Computed values

Compound & Symmetry & Theory & Result \\
\hline
FePdP & P4/nmm & r2SCAN & energy of formation -0.39 eV per atom \\
Cs$_2$AgI & R3m, #160 & PBEsol & mean electron mass 0.36 electron masses \\
GaBN2 & Cm & r2SCAN & longitudinal speed of sound in a polycrystal 9.453 km/s; transverse speed of sound in a polycrystal 5.482 km/s; elastic Debye temperature 887.4 K \\
Ba2YZrO6 & C2/m & PBEsol & energy of formation -3.09 eV per atom \\